compound; space group; functional; result
Al3CuY2; P3m1; DFT (PBEsol); "elastic stiffness c33 99.67 GPa; elastic stiffness c44 71.82 GPa; isotropic Poisson ratio (VRH) 0.220; speed of sound (longitudinal, polycrystalline) 5.848 km/s; polycrystalline transverse sound velocity 3.505 km/s; Debye temperature (elastic) 425.0 K"
Ca4S3; R-3m; DFT (PBEsol); "elastic stiffness c33 87.25 GPa; elastic stiffness c44 22.15 GPa; isotropic Poisson ratio (VRH) 0.257; speed of sound (longitudinal, polycrystalline) 5.821 km/s; polycrystalline transverse sound velocity 3.328 km/s; Debye temperature (elastic) 375.8 K"
RhPd2Cu5; I4/mmm; DFT (PBEsol); "elastic stiffness c33 200.2 GPa; elastic stiffness c44 104.6 GPa; isotropic Poisson ratio (VRH) 0.383; speed of sound (longitudinal, polycrystalline) 4.915 km/s; polycrystalline transverse sound velocity 2.138 km/s; Debye temperature (elastic) 309.5 K"
Cr3B2; P4/mbm; DFT (PBEsol); "elastic stiffness c33 547.3 GPa; elastic stiffness c44 238.5 GPa; isotropic Poisson ratio (VRH) 0.224; speed of sound (longitudinal, polycrystalline) 9.493 km/s; polycrystalline transverse sound velocity 5.661 km/s; Debye temperature (elastic) 907.2 K"
AuBa2Sb; P4/mmm; DFT (PBEsol); "elastic stiffness c33 58.95 GPa; elastic stiffness c44 19.70 GPa; isotropic Poisson ratio (VRH) 0.278"
Mo4V5; I4/mmm; DFT (PBEsol); "elastic stiffness c33 393.9 GPa; elastic stiffness c44 45.61 GPa; isotropic Poisson ratio (VRH) 0.371; speed of sound (longitudinal, polycrystalline) 6.159 km/s; polycrystalline transverse sound velocity 2.792 km/s; Debye temperature (elastic) 389.7 K"
Al2CuNi2Pt; P4mm; DFT (PBEsol); "elastic stiffness c33 223.5 GPa; elastic stiffness c44 127.6 GPa; isotropic Poisson ratio (VRH) 0.355"
Ga3VZn3; R-3m; r2SCAN meta-GGA; "elastic stiffness c33 184.7 GPa; elastic stiffness c44 52.65 GPa; isotropic Poisson ratio (VRH) 0.247; speed of sound (longitudinal, polycrystalline) 5.229 km/s; polycrystalline transverse sound velocity 3.032 km/s; Debye temperature (elastic) 401.4 K"
CsSbSr; P4/nmm; r2SCAN meta-GGA; "elastic stiffness c33 26.03 GPa; elastic stiffness c44 4.16 GPa; isotropic Poisson ratio (VRH) 0.302; speed of sound (longitudinal, polycrystalline) 2.574 km/s; polycrystalline transverse sound velocity 1.371 km/s; Debye temperature (elastic) 125.2 K"
Hf4N4Sc; I4/m; DFT (PBEsol); "elastic stiffness c33 506.6 GPa; elastic stiffness c44 127.2 GPa; isotropic Poisson ratio (VRH) 0.238; speed of sound (longitudinal, polycrystalline) 5.895 km/s; polycrystalline transverse sound velocity 3.458 km/s; Debye temperature (elastic) 489.6 K"
FeScSi; P4/nmm; DFT (PBEsol); "elastic stiffness c33 183.6 GPa; elastic stiffness c44 46.37 GPa; isotropic Poisson ratio (VRH) 0.282; speed of sound (longitudinal, polycrystalline) 6.652 km/s; polycrystalline transverse sound velocity 3.668 km/s; Debye temperature (elastic) 492.1 K"
Cl5Cs2Ni; I4mm; SOGGA; "elastic stiffness c33 18.71 GPa; elastic stiffness c44 7.66 GPa; largest single-site spin moment (m_max) 0.638 μ_B; isotropic Poisson ratio (VRH) 0.274; speed of sound (longitudinal, polycrystalline) 2.414 km/s; polycrystalline transverse sound velocity 1.348 km/s"